Computed values

formula  symmetry  system  theory  remark  result
interstitial Pb in amorphous SiO2  -  Fermi level at mid-gap  r²SCAN+rVV10 on r²SCAN geometries  not checked against measurements; a learned potential made the glass  ground-state charge state 1 e
an extra Ga atom in porous organosilicate glass (SiCOH) with two methyl groups to three Si  -  Fermi level at mid-gap  HSE06 on r²SCAN geometries  not checked against measurements; the glass is a bond-switching model  ground-state charge state 1 e
single Mg impurity in porous organosilicate glass (SiCOH) with methyl groups numbering two-thirds of the Si atoms  -  Fermi level at mid-gap  DFT (r2SCAN)  not checked against measurements; the glass is a bond-switching model  ground-state charge state 2 e
gallium arsenide (GaAs)  No. 216  Mn_Ga at the As core of the 30° Shockley partial dislocation, Burgers vector 1/6⟨112⟩, line along ⟨110⟩, glide plane (111), core structure: glide set, with its core atoms paired along the line, one defect per 16.0 Å of line  HSE06 on r²SCAN geometries  not checked against measurements  thermodynamically stable defect charge state at the core, midgap Fermi level -1 e; lowest-formation-energy charge state in the bulk crystal, E_F at midgap -1 e; charge transition level ε(0/-1) in the bulk, relative to the VBM 0.09 eV
interstitial In in amorphous Ta2O5  -  Fermi level at mid-gap  DFT (r2SCAN)  not checked against measurements; a learned potential made the glass  ground-state charge state 3 e
interstitial Co in amorphous Al2O3  -  Fermi level at mid-gap  DFT (r2SCAN)  not checked against measurements; a learned potential made the glass  ground-state charge state 2 e
interstitial K atom in organosilicate glass (SiCOH) with CH3:Si = 1:1  -  Fermi level at mid-gap  PBEsol on r²SCAN geometries  not checked against measurements; the glass is a bond-switching model  ground-state charge state 1 e
interstitial Cd in amorphous Al2O3  -  Fermi level at mid-gap  PBEsol on r²SCAN geometries  not checked against measurements; a learned potential made the glass  ground-state charge state 2 e
an extra Tl atom in amorphous SiO2  -  Fermi level at mid-gap  PBEsol on r²SCAN geometries  not checked against measurements; a learned potential made the glass  ground-state charge state 1 e
interstitial Li in amorphous WO3  -  Fermi level at mid-gap  DFT (r2SCAN)  not checked against measurements; a learned potential made the glass  ground-state charge state 1 e
single Y atom inserted into an amorphous SiN:H network with 20 at.% H  -  Fermi level at mid-gap  DD-PBE0 on r²SCAN geometries  not checked against measurements; the glass is a bond-switching model  ground-state charge state 1 e
interstitial Al in amorphous Zn2SiO4  -  Fermi level at mid-gap  DFT (r2SCAN)  not checked against measurements; a learned potential made the glass  ground-state charge state 3 e
an extra Li atom in amorphous SiO2 of low density  -  Fermi level at mid-gap  r²SCAN+rVV10 on r²SCAN geometries  not checked against measurements; the glass is a bond-switching model  ground-state charge state 1 e
added Sr atom in organosilicate glass (SiCOH), methyl-to-silicon ratio 2:3  -  Fermi level at mid-gap  DFT (r2SCAN)  not checked against measurements; the glass is a bond-switching model  ground-state charge state 2 e
interstitial Al in amorphous Si4O5N2  -  Fermi level at mid-gap  r²SCAN+rVV10 on r²SCAN geometries  not checked against measurements; a learned potential made the glass  ground-state charge state 1 e
an extra Al atom in amorphous ZrSiO4  -  Fermi level at mid-gap  DFT (r2SCAN)  not checked against measurements; a learned potential made the glass  ground-state charge state 3 e
amorphous SiO2 with one OH group to six Si, containing one interstitial In atom  -  Fermi level at mid-gap  PBEsol on r²SCAN geometries  not checked against measurements; the glass is a bond-switching model  ground-state charge state 1 e
interstitial potassium impurity in amorphous hydrogenated silicon-rich nitride (SiN:H, 13% H)  -  Fermi level at mid-gap  DFT (r2SCAN)  not checked against measurements; the glass is a bond-switching model  ground-state charge state 1 e
interstitial Tl in amorphous InGaZnO4  -  Fermi level at mid-gap  PBEsol on r²SCAN geometries  not checked against measurements; a learned potential made the glass; the cell was lower at charge +2, which isn't counted; charge or spin leaves the guest in some cells; this method may prefer other sites  ground-state charge state 1 e
an extra Al atom in amorphous Ta2O5  -  Fermi level at mid-gap  PBEsol on r²SCAN geometries  not checked against measurements; a learned potential made the glass  ground-state charge state 3 e
silicon (Si)  No. 227  interstitial boron atom at the Frank partial dislocation bounding an extrinsic stacking fault, Burgers vector 1/3⟨111⟩, line along ⟨110⟩, fault plane (111), core structure: 5/7 ring, with every atom fourfold, one defect per 15.4 Å of line  HSE06 on r²SCAN geometries  not checked against measurements  thermodynamically stable defect charge state at the core, midgap Fermi level -1 e; lowest-formation-energy charge state in the bulk crystal, E_F at midgap 1 e; (+1/-1) transition level above the bulk valence band maximum for the defect at the dislocation core 0.43 eV; charge transition level ε(+1/-1) in the bulk, relative to the VBM 0.89 eV
interstitial Cu in amorphous Ga2O3  -  Fermi level at mid-gap  DD-PBE0 on r²SCAN geometries  not checked against measurements; a learned potential made the glass  ground-state charge state 2 e
Ge  Fd-3m  Sb on Ge's site at the 90° Shockley partial, Burgers vector 1/6⟨112⟩, line along ⟨110⟩, glide plane (111), core structure: glide set, with the double-period reconstruction, one defect per 16.1 Å of line  HSE06 on r²SCAN geometries  not checked against measurements; an electronic state is unsure  thermodynamically stable defect charge state at the core, midgap Fermi level 1 e; lowest-formation-energy charge state in the bulk crystal, E_F at midgap 1 e
an extra Ru atom in amorphous InGaZnO4  -  Fermi level at mid-gap  PBEsol on r²SCAN geometries  not checked against measurements; a learned potential made the glass; the cell was lower at charge +3, which isn't counted  ground-state charge state 4 e
silicon carbide (SiC)  No. 216  C vacancy at the C-core Lomer dislocation, Burgers vector 1/2⟨110⟩, line along ⟨110⟩, glide plane (001), core structure: 5/7 ring, one defect per 12.3 Å of line  HSE06 on r²SCAN geometries  not checked against measurements; the crystal between the cell's cores is strongly sheared  thermodynamically stable defect charge state at the core, midgap Fermi level 2 e; lowest-formation-energy charge state in the bulk crystal, E_F at midgap 2 e; (+2/+1) transition level above the bulk valence band maximum for the defect at the dislocation core 1.45 eV; (+1/0) transition level above the bulk valence band maximum for the defect at the dislocation core 1.56 eV; (0/-1) transition level above the bulk valence band maximum for the defect at the dislocation core 2.07 eV; charge transition level ε(+2/+1) in the bulk, relative to the VBM 1.75 eV
one extra La atom in 7% F fluorosilicate glass (SiOF)  -  Fermi level at mid-gap  DFT (r2SCAN)  not checked against measurements; the glass is a bond-switching model  ground-state charge state 1 e
interstitial Bi atom in amorphous hydrogenated silicon carbonitride, a-SiCN:H, containing 39 at.% H  -  Fermi level at mid-gap  PBEsol on r²SCAN geometries  not checked against measurements; the glass is a bond-switching model  ground-state charge state 0.00 e
interstitial Li in amorphous SrTiO3  -  Fermi level at mid-gap  PBEsol on r²SCAN geometries  not checked against measurements; a learned potential made the glass  ground-state charge state 1 e
interstitial Mn in amorphous SiO2  -  Fermi level at mid-gap  HSE06 on r²SCAN geometries  not checked against measurements; a learned potential made the glass  ground-state charge state 2 e
interstitial Mo in amorphous Ga2O3  -  Fermi level at mid-gap  DFT (r2SCAN)  not checked against measurements; a learned potential made the glass; a higher charge may be more stable  ground-state charge state 4 e
isolated Ru atom dissolved in borosilicate glass (B/Si = 4/15)  -  Fermi level at mid-gap  DD-PBE0 on r²SCAN geometries  not checked against measurements; the glass is a bond-switching model  ground-state charge state 1 e
an extra K atom in amorphous Zn2SiO4  -  Fermi level at mid-gap  DFT (r2SCAN)  not checked against measurements; a learned potential made the glass  ground-state charge state 1 e